DFT results

According to r2SCAN+rVV10, C17H12I2N2O2 [No. 5] has a mean Bader basin volume (C) of 9.8 Å³, a mean Bader basin volume (H) of 6.0 Å³, a mean Bader basin volume (O) of 18.5 Å³, a mean Bader basin volume (N) of 11.1 Å³ and a mean Bader basin volume (I) of 44.4 Å³.

According to DFT (r2SCAN), Sc2RuGe [No. 123] has a mean Bader basin volume (Sc) of 10.7 Å³, a mean Bader basin volume (Ru) of 24.3 Å³ and a mean Bader basin volume (Ge) of 24.1 Å³.

According to r2SCAN+U, ordered Na1.5Li1.5MnCO7P [No. 1] has a mean Bader basin volume (Na) of 8.3 Å³, a mean Bader basin volume (Li) of 3.5 Å³, a mean Bader basin volume (Mn) of 10.5 Å³, a mean Bader basin volume (C) of 3.5 Å³, a mean Bader basin volume (P) of 2.8 Å³ and a mean Bader basin volume (O) of 15.9 Å³.

According to r2SCAN+rVV10, NpSn2F8 [C2/m] has a mean Bader basin volume (Np) of 15.4 Å³, a mean Bader basin volume (Sn) of 18.8 Å³ and a mean Bader basin volume (F) of 12.9 Å³.